## InGaZnO4 in the amorphous state, O atom (bonded to 2 In, 1 Ga and 1 Zn; 2.90 Å from the defect) at interstitial H (charge +1; as a hydroxyl; nearest metals Zn at 2.3 Å, Zn at 2.3 Å, Zn at 2.6 Å, Zn at 2.6 Å and In at 2.8 Å)
HSE06 on r²SCAN geometries results
remark: such values missed their lab check; a learned potential made the glass
¹⁷O quadrupole coupling constant (C_Q): -2.19 MHz